Formula; Space group; Method; Wavenumber of the lowest-lying optical phonon at the Brillouin zone centre (negative if imaginary) [cm^-1]
GeSi3C3Sn; P3m1; GFN1-xTB (tight binding); 47.12